Ca7NbSi2N9 in P21/m by DFT (r2SCAN) → mean Bader charge (Ca) 1.48 e, mean Bader charge (Nb) 2.25 e, mean Bader charge (Si) 3.09 e, mean Bader charge (N) -2.08 e
LiBaMnO3 in Cmcm by r²SCAN+U → mean Bader charge (Li) 0.89 e, mean Bader charge (Ba) 1.53 e, mean Bader charge (Mn) 1.70 e, mean Bader charge (O) -1.37 e
SrHfO3 in R-3c by DFT (r2SCAN) → mean Bader charge (Sr) 1.62 e, mean Bader charge (Hf) 2.69 e, mean Bader charge (O) -1.44 e
Ca2LaIrO6 in P21/c by DFT (r2SCAN) → mean Bader charge (Ca) 1.59 e, mean Bader charge (La) 2.09 e, mean Bader charge (Ir) 2.06 e, mean Bader charge (O) -1.22 e
ordered Ba0.25Sr0.75Ag in Im-3m by DFT (r2SCAN) → mean Bader charge (Ba) 1.09 e, mean Bader charge (Sr) 1.30 e, mean Bader charge (Ag) -1.25 e
beta-BaCu2S2 by DFT (r2SCAN) → mean Bader charge (Ba) 1.42 e, mean Bader charge (Cu) 0.45 e, mean Bader charge (S) -1.16 e
VFeP in P21/m by DFT (r2SCAN) → mean Bader charge (V) 1.18 e, mean Bader charge (Fe) 0.03 e, mean Bader charge (P) -1.21 e
VPO4 in Cc by r²SCAN+U → mean Bader charge (V) 2.06 e, mean Bader charge (P) 3.88 e, mean Bader charge (O) -1.49 e
Rb2NaNp3O12 in R-3m by DFT (r2SCAN) → mean Bader charge (Rb) 0.93 e, mean Bader charge (Na) 0.90 e, mean Bader charge (Np) 2.96 e, mean Bader charge (O) -0.97 e
Pd2Au6Al in C2/m by DFT (r2SCAN) → mean Bader charge (Pd) -0.51 e, mean Bader charge (Au) -0.17 e, mean Bader charge (Al) 2.02 e
Mg2Rh2Ga3 in C2/m by DFT (r2SCAN) → mean Bader charge (Mg) 1.58 e, mean Bader charge (Rh) -1.63 e, mean Bader charge (Ga) 0.03 e
C22H24O16Sm2 in P-1 by r²SCAN+rVV10 → mean Bader charge (Sm) 2.34 e, mean Bader charge (H) 0.25 e, mean Bader charge (C) 0.45 e, mean Bader charge (O) -1.29 e
FeVF6 in R-3 by r²SCAN+U → mean Bader charge (Fe) 2.16 e, mean Bader charge (V) 2.19 e, mean Bader charge (F) -0.72 e
Lu5Ni2In4 in Pbam by DFT (r2SCAN) → mean Bader charge (Lu) 1.41 e, mean Bader charge (Ni) -1.42 e, mean Bader charge (In) -1.05 e
Y3Ir2Al3 in Pnma by DFT (r2SCAN) → mean Bader charge (Y) 1.62 e, mean Bader charge (Ir) -3.82 e, mean Bader charge (Al) 0.92 e
Sc5GaSb3 in Pnma by DFT (r2SCAN) → mean Bader charge (Sc) 1.47 e, mean Bader charge (Ga) -1.91 e, mean Bader charge (Sb) -1.81 e